Computed values

We ran transition-state theory on rev-vdW-DF2//r²SCAN+rVV10 on bis(ethylbenzene)molybdenum adsorbed on TiN(111), with a full layer of O in the places of the next N, and H on one O in three (1.62 nm² cell) (remark: not checked against measurements) and found that its Arrhenius activation energy of molecular desorption (250 °C) is 1.06 eV, its log10 of the rate constant of molecular desorption in s⁻¹ (150 °C) is 5.8, its log10 of the rate constant of molecular desorption in s⁻¹ (250 °C) is 8.3, its log10 of the rate constant of molecular desorption in s⁻¹ (350 °C) is 9.9 and its log10 of the rate constant of molecular desorption in s⁻¹ (450 °C) is 11.0.